Computed values

Formula, Case, Theory, Remark, Result
amorphous SiO2 with 4.1×10¹⁴ OH/cm², "tris(dimethylamino)silane adsorbed on a full inhibitor layer of (dimethylamino)trimethylsilane (bound by SiMe3(NMe2) + H* → SiC3H9* + C2H7N; 2.8 per nm²), A = 1.45 nm² per cell", transition-state theory on r²SCAN+rVV10, not checked against measurements; one patch of a glass that a learned potential made; the slab has a lower form; with estimated vibrations, log10 of the rate constant for non-dissociative desorption in s⁻¹ at 150 °C 12.2
clean Ru(0001) surface, "RuO4 adsorbed on a full inhibitor layer of CF3COOH (bound by CF3COOH → C2O2F3* + ½ H2; 6.3 per nm²), A = 1.57 nm² per cell", transition-state theory on optB88-vdW//r²SCAN+rVV10, not checked against measurements; it binds more strongly between the inhibitors; with estimated vibrations, log10 of the rate constant for non-dissociative desorption in s⁻¹ at 150 °C 12.8
bare W(110), "HfCl4 adsorbed on a full inhibitor layer of diethyl sulfide (bound by Et2S → C2H5S* + C2H5*; 2.7 per nm²), 1.48 nm² cell", transition-state theory on rev-vdW-DF2//r²SCAN+rVV10, not checked against measurements; with estimated vibrations, log10 of the rate constant for non-dissociative desorption in s⁻¹ at 150 °C 12.5
amorphous Si3N4 with 4.3 NH2 and 4.3 NH per 100 Å² of surface, "MoCl5 adsorbed on a full inhibitor layer of benzenethiol (bound by PhSH + NH2* → C6H5S* + NH3; 3.4 per nm²), A = 1.16 nm² per cell", transition-state theory on rev-vdW-DF2//r²SCAN+rVV10, not checked against measurements; one patch of a glass that a learned potential made; the slab has a lower form; with estimated vibrations, log10 of the rate constant for non-dissociative desorption in s⁻¹ at 250 °C 12.7